Calculated properties

With r²SCAN, we obtain for Sc3CuGa2 in P-3m1 a colour CIELAB (L*) of 76, a colour CIELAB (a*) of 1, a colour CIELAB (b*) of 2 and a colour CIELAB (C*) of 2.
Calculations on Sr2Pd4GaGe3 in P-4m2 with r²SCAN yield a colour CIELAB (L*) of 86, a colour CIELAB (a*) of -3, a colour CIELAB (b*) of 15 and a colour CIELAB (C*) of 16.
With r²SCAN, we obtain for Ir2Zn2Ga in P4/mbm a colour CIELAB (L*) of 76, a colour CIELAB (a*) of 3, a colour CIELAB (b*) of 1 and a colour CIELAB (C*) of 3.
With r²SCAN, we obtain for Sc2Zn6Si3 in P-62m a colour CIELAB (L*) of 81, a colour CIELAB (a*) of -4, a colour CIELAB (b*) of 1 and a colour CIELAB (C*) of 4.
Calculations on LaPd2Al in Pnma with r²SCAN yield a colour CIELAB (L*) of 78, a colour CIELAB (a*) of 2, a colour CIELAB (b*) of 4 and a colour CIELAB (C*) of 5.
With r²SCAN, we obtain for Y2InN in Cmcm a colour CIELAB (L*) of 73, a colour CIELAB (a*) of -1, a colour CIELAB (b*) of 0.00 and a colour CIELAB (C*) of 1.
Calculations on Mg2NiIn3 in Cmcm with r²SCAN yield a colour CIELAB (L*) of 85, a colour CIELAB (a*) of 0.00, a colour CIELAB (b*) of -3 and a colour CIELAB (C*) of 3.
Calculations on VFeCoRu in Pmmm with r²SCAN yield a colour CIELAB (L*) of 81, a colour CIELAB (a*) of 1, a colour CIELAB (b*) of 0.00 and a colour CIELAB (C*) of 1.
With r²SCAN, we obtain for ZrAu2Zn3 in P6/mmm a colour CIELAB (L*) of 76, a colour CIELAB (a*) of -1, a colour CIELAB (b*) of 6 and a colour CIELAB (C*) of 6.
Calculations on Sc6C2O3N in C2/m with r²SCAN yield a colour CIELAB (L*) of 57, a colour CIELAB (a*) of -5, a colour CIELAB (b*) of -6 and a colour CIELAB (C*) of 8.
With r2SCAN+U, we obtain for LaNiO3 in R-3c a colour CIELAB (L*) of 46, a colour CIELAB (a*) of 8, a colour CIELAB (b*) of 3 and a colour CIELAB (C*) of 9.
With r²SCAN, we obtain for Zr2PtZn in P4/mmm a colour CIELAB (L*) of 80, a colour CIELAB (a*) of -1, a colour CIELAB (b*) of 11 and a colour CIELAB (C*) of 11.